Task: estimate the GGA-PBEsol result for CuO(101) surface [P42/mmc, no. 131] (film 5.0 angstroms in thickness).
Answer: surface energy γ 0.64 J m-2

Task: estimate the r2SCAN meta-GGA result for NaCuCo2O4 [P-1, no. 2] (remark: doubtful).
Answer: directionally averaged hole effective mass (harmonic mean) 1.975 m_e

Q: What does DFT-LDA give for a 2D slab of NbWS2Se2 [Cm, no. 8] (layer count 1) (remark: doubtful: it includes the strain energy of another functional's geometry)?
A: The enthalpy of formation is -0.87 eV/atom.

Q: What does PBE+D3(BJ) give for an As dopant on a S site in HfSTe [P3m1, no. 156] (on 1 of 9 sublattice sites)?
A: The average DOS within approximately ±0.4 eV of the Fermi level is 0.195 states/eV per atom.

Task: estimate the r2SCAN meta-GGA result for FePt2Ag [C2/m].
Answer: computed bandgap 0.00 eV

Task: estimate the PBE+D3(BJ) result for a neutral W vacancy defect (site 2 of 3) in ordered W0.75Mo0.25Se2 [Pmm2, no. 25] (24-atom host supercell).
Answer: mean radial displacement of the defect's first coordination shell (positive outward) -0.036 angstrom and max. displacement of host atoms 0.056 angstrom

Task: estimate the GGA-PBE result for a neutral As vacancy in SrAgNiAs2 [I-4m2] (under +2% of biaxial strain in the (001) plane, 25-atom cell).
Answer: average DOS within approximately ±0.4 eV of the Fermi level 0.509 states/eV per atom

Q: What does MACE-MPA-0 (machine-learned potential) give for Be5ZnO6 [P31m, no. 157]?
A: The enthalpy of formation is -2.62 eV/atom.

Q: What does DFT-LDA give for GeC7 [P-43m]?
A: The highest Γ-point phonon frequency of the simulation cell is 1238 cm⁻¹ and the ΔE_mix vs. Fd-3m C and Fd-3m Ge is 715.2 meV/atom.

Task: estimate the GGA-PBE result for delta-TiN(001) surface (film 10.6 angstroms in thickness).
Answer: E_vac − EF 2.90 eV
Experimentally, TiN (Fm-3m) has a work function of 3.74 eV (approximate value).

Q: What does GGA-PBEsol give for K2TaNbO6 [Pm, no. 6]?
A: The lattice parameter along the a axis is 3.982 angstrom, the unit-cell parameter b is 7.965 angstrom and the lattice parameter c is 4.015 angstrom.

Task: estimate the MACE-MPA-0 (machine-learned potential) result for the (001) surface of Cu2Ni3Sn2 [C2/m] (9.7 Å film).
Answer: surface energy γ 1.02 J m-2